First-principles data

When Ag15Nb2V3S20 (space group P-42m) is calculated with r2SCAN, the r²SCAN energy gap without spin-orbit interaction is 0.91 eV.
We ran r2SCAN on Tl2HfI5Cl (space group I4mm, no. 107) and found that its r²SCAN energy gap without spin-orbit interaction is 1.94 eV.
When LiAcOI2 (space group P4/nmm) is calculated with r2SCAN, the r²SCAN energy gap without spin-orbit interaction is 3.74 eV.
When In7Te10 (space group R32) is calculated with r2SCAN, the r²SCAN energy gap without spin-orbit interaction is 1.37 eV.
We ran r2SCAN on C10H12S3 (space group C2/m, no. 12) and found that its r²SCAN energy gap without spin-orbit interaction is 2.18 eV.
We ran r2SCAN on NaLu(SO4)2 (space group P21/m) and found that its r²SCAN energy gap without spin-orbit interaction is 6.63 eV.
We ran r2SCAN on the lanthanum tin fluoride LaSnF7 (space group P21, no. 4) and found that its r²SCAN energy gap without spin-orbit interaction is 6.38 eV.
When YVSeS3 (space group P-1, no. 2) is calculated with r2SCAN, the r²SCAN energy gap without spin-orbit interaction is 1.16 eV.
We ran r2SCAN on Na2PdF6 (space group P321) and found that its r²SCAN energy gap without spin-orbit interaction is 2.79 eV.
When the cesium yttrium actinium sulfide Cs3YAc2S6 (space group C2/m, no. 12) is calculated with r2SCAN, the r²SCAN energy gap without spin-orbit interaction is 2.87 eV.
When the potassium silver lanthanum chloride K2AgLaCl6 (space group P21/c, no. 14) is calculated with r2SCAN, the r²SCAN energy gap without spin-orbit interaction is 3.97 eV.
We ran r2SCAN on the potassium yttrium mercury fluoride KYHg2F8 (space group Pmmm, no. 47) and found that its r²SCAN energy gap without spin-orbit interaction is 2.79 eV.